Simulation summary

| Compound | Symmetry | Case | Method | Remark | Result |
|---|---|---|---|---|---|
| As₂FeO | No. 26 | uniaxially strained by -3.6% along [100] | rVV10 | - | cell volume per atom 19.2 Å3/atom |
| GaIn | No. 187 | - | DFT (r2SCAN) | - | cell volume per atom 22.7 Å3/atom |
| Al₂AsSb | No. 156 | - | PET-OMAD-S (machine-learned potential) | - | lowest zone-centre optic mode frequency (negative when imaginary) 55.97 cm-1 |
| CuTiW | No. 129 | - | EAM (force field) | - | c44 90.99 GPa; polycrystalline Poisson's ratio ν (Hill average) 0.288; vL (polycrystal) 4.769 km s⁻¹; transverse acoustic velocity vT in polycrystalline form 2.602 km s⁻¹; θD^el 347.6 K |
| Cr2SiMoC4 | P3m1 | on the lattice of Ti2SiMoC4 | DFT (r2SCAN) | - | N(E) within ~0.2 eV of EF 0.451 states/eV per atom; spin polarization near the Fermi level 27.61 %; largest atomic spin magnetic moment 2.168 μB |
| Mo₃Nb₄Ta₂W₃ | No. 139 | - | WC | doubtful: it includes the strain energy of another functional's geometry | ΔH_mix relative to TaNb₂Mo₃ (P4/mmm) and TaNb₂W₃ (P4/mmm) 0.627 meV atom⁻¹ |
| Al₃PdZr₂ | No. 166 | - | r2SCAN+SOC | - | heat of formation -0.75 eV per atom |
| Ga₃LaRh | No. 42 | - | PET-OMAD-S (machine-learned potential) | - | ω_max(Γ) of the simulation cell 248.5 cm-1 |
| Mg2GaSn | I4/mmm | - | hybrid DFT (HSE06) | - | N(E) within ~0.2 eV of EF 0.386 states/eV per atom; mean magnitude of the group velocity on the Fermi surface 13.52 10⁵ m/s; arithmetic mean of the Voigt and Reuss shear moduli 12.98 GPa; E_Hill 35.71 GPa; c11 59.13 GPa; c12 42.82 GPa |
| Se₂V | No. 160 | at 3 GPa | rVV10 | - | lowest zone-centre optic mode frequency (negative when imaginary) 125.0 cm-1 |
| AsBBaS₄ | No. 12 | - | DFT (r2SCAN) | - | lowest zone-centre optic mode frequency (negative when imaginary) 32.30 cm-1; direction-averaged optical dielectric constant 4.872; directionally averaged long-wavelength refractive index 2.207 |
| Mn4Zn3GaSi4 | Amm2 | - | DFT (r2SCAN) | - | net spin moment 0.73 μB/atom |